r2SCAN predicts that ordered Mo0.5W0.5O3 in P4mm (-3% biaxial strain in the (001) plane, other dimensions held) has a frequency of the lowest Γ-point optical mode (negative values denote imaginary frequencies) of -185.3 cm^-1.
PBEsol gives Bi2GeO5 in Cmc21 (-3.6% uniaxial strain along [010]) a hole effective mass m_h* harmonically averaged over directions of 1.524 m0, an energy relative to the unstrained structure of 6.136 meV/atom and a σ_uniaxial (tensile > 0) of -3.711 GPa.
OFR2 predicts that Ta8In in I4/mmm has a theoretical VBM–CBM gap of 0.00 eV.
rVV10 gives C3Cl6 in P-1 a theoretical minimum direct band gap of 3.218 eV.
LDA gives Ti4GaC2Se in P-6m2 a mean density of states in a window of roughly ±0.2 eV centred on E_F of 0.278 states/eV per atom.
SCAN predicts that NaCu2VSe4 in P-42m (remark: doubtful) has an effective mass of electrons of 2.71 m0.
BEEF-vdW gives Fe5B2Si in I4/mcm (at 12 GPa) a mean density of states in a window of roughly ±0.4 eV centred on E_F of 0.878 states/eV per atom, a spin polarization near the Fermi level of -41.85 % and a largest atomic spin magnetic moment of 1.843 Bohr magnetons.
PBEsol predicts that FePt3Pd12 in P4/mmm (at 10 GPa) has an atomic volume of 13.9 A^3/atom.